DFT results

## Si2Cl6 on bare, buckled-dimer Si0.5Ge0.5(100) with p(2×2) periodicity, molecular adsorption, coverage 0.82 nm⁻²
r²SCAN+rVV10 results
remark: one random arrangement of the alloy; at best metastable, as a reacted form is lower in r2SCAN+rVV10
length of the shortest adsorbate-to-surface Si-Ge bond: 2.42 Å
length of the shortest adsorbate-to-surface Cl-Si bond: 2.26 Å
largest Δd(Si-Cl) on adsorption: 0.305 Å
largest change in Si-Si bond length on adsorption: 0.146 Å